Computed values

ruthenium aluminide (Pm-3m, #221), ledge along [1-10] on the (110)-oriented surface, (5 5 -1) vicinal model, 14.9 Å terrace width, non-reconstructed one-layer step, energetically preferred edge termination in PBEsol halfway between the chemical potential limits, 7-coordinate Al as its lowest-coordinated atom, aluminum surplus of 0.5 atoms per edge repeat referenced to crystal and terraces
functional: DFT (PBEsol)
remark: such dipoles came out smaller than the few measured ones
step dipole moment per repeat unit (positive when it reduces the work function): 0.097 D